DFT results

La2YScO6 in P3m1 by PBEsol -> lowest zone-center optical phonon frequency (negative if imaginary) 70.01 1/cm
AuIn in P4/mmm, +2% uniaxial strain along [001] by PBE -> lowest zone-center optical phonon frequency (negative if imaginary) 51.21 1/cm
lanthanum orthoarsenate (LaAsO₄) in I4₁/amd, no. 141, under 16 GPa pressure by PET-OMat-S+D3(BJ) (machine-learned potential) -> lowest zone-center optical phonon frequency (negative if imaginary) -104.7 1/cm
InBNP in P3m1, no. 156 by PBE -> lowest zone-center optical phonon frequency (negative if imaginary) 129.8 1/cm